Simulation summary

According to PBE+D3(BJ), W$_{4}$SeS$_{7}$ (space group Cm) (-3% isotropic strain within the (100) plane) has a directional harmonic mean hole mass ⟨1/m$_{h}$*⟩⁻¹ of 0.821 m₀, an energy relative to the unstrained structure of 31.51 meV/atom and a mean in-plane stress σ$_{∥}$ (positive = tensile) of -9.871 GPa.
According to GGA-PBE, YLaSi$_{2}$O$_{7}$ (space group C2) (remark: doubtful) has a directional harmonic mean hole mass ⟨1/m$_{h}$*⟩⁻¹ of 2.411 m₀.